Calculated properties

| formula | system | method | remark | result |
|---|---|---|---|---|
| *AlH2 → *AlH + *H over Ru(0001) | - | optB88-vdW//rev-vdW-DF2 | this method puts whole depositions too far uphill | reaction energy with each species adsorbed separately -0.05 eV |
| *Mo(CH2CHCHCH2)3 → *Mo(CH2CHCHCH2)2(CH2CHCCH2) + *H over Mo(110) | - | RPBE//rev-vdW-DF2 | this method puts whole depositions too far uphill | reaction energy with each species adsorbed separately -0.51 eV |
| amorphous SiO2 surface bearing 4.1 OH groups per nm² | reaction [C2H2N3]* + Mo(CO)6 → [C2H2N3]Mo(CO)5* + CO at a full inhibitor layer of 1,2,4-triazole (bound by triazole + OH* → C2H2N3* + H2O; 3.4 per nm²), less one molecule per cell,, 1.45 nm² cell | ωB97M-V//r2SCAN+rVV10 | not checked against measurements; one patch of a glass that a learned potential made; the slab has a lower form | ΔE, separated reactants → adsorbed products -0.20 eV; overall reaction energy, separated reactants to separated products 0.13 eV |
| β-Si3N4(0001) with mixed NH2 (6.0 per nm²) and NH (6.0 per nm²) termination | reaction N-H* + Si2Cl6 → N-Si(SiCl3)Cl2* + HCl (first ligand exchange; SiCl3 = trichlorosilyl), 1.50 nm² cell | ωB97M-V//r2SCAN+rVV10 | not checked against measurements; other bonds change too | reaction energy ΔE, separated reactants → separated products -0.42 eV; ΔE_rxn from the separated reactants to the adsorbed products, prior to desorption -1.20 eV; energy of desorption of the gaseous product 0.79 eV |
| the reaction CH3C* → CH3* + C* on Si-terminated C54-TiSi2(111) | - | rev-vdW-DF2 | not checked against measurements; the surface itself rearranges | reaction energy with each species adsorbed separately -0.07 eV |
| C6* (chain) → 2 CCC* on Rh(111) | chain-C6: a chain of bare carbon atoms | optB88-vdW//rev-vdW-DF2 | not checked against measurements | reaction energy with each species adsorbed separately 0.33 eV |
| SiH2F(a) → SiH2(a) + F(a) on the Si-terminated (112) face of the tetragonal polymorph of MoSi2 | - | optB88-vdW//rev-vdW-DF2 | not checked against measurements | reaction energy with each species adsorbed separately -0.38 eV |
| W(110) (clean surface) | reaction Ti(NMe2)4 → C8H23N4Ti* + H* (by C-H scission; Ti(NMe2)4 = tetrakis(dimethylamido)titanium), 1.13 nm² cell | RPBE//r2SCAN+rVV10 | not checked against measurements | ΔE, separated reactants → adsorbed products -0.84 eV |
| the reaction CH2C(O)CHCO* → CH2C(CH)O* + CO* on Ni(111) | - | rev-vdW-DF2 | not checked against measurements | reaction energy with each species adsorbed separately -0.39 eV |
| SiI3_ads → SiI2_ads + I_ads on silicon-terminated Mo3Si(110) | - | optB88-vdW//rev-vdW-DF2 | not checked against measurements | reaction energy with each species adsorbed separately -0.10 eV |
| reaction of surface-bound Mo(NH)Br2 with one hydrogen adatom that leaves Mo(NH)Br and HBr adsorbed on the Mo/N-terminated (001) face of beta-phase Mo2N | - | rev-vdW-DF2 | this method puts whole depositions too far uphill | reaction energy with each species adsorbed separately 1.58 eV |
| reaction Ir(MeCp)(cod)* → Ir(cyclo[CCH2CH2CHCHCH2CH2CH])(MeCp)* + H* on Ir(111) | cod: 1,5-cyclooctadiene | optB88-vdW//rev-vdW-DF2 | this method puts whole depositions too far uphill | reaction energy with each species adsorbed separately -2.48 eV |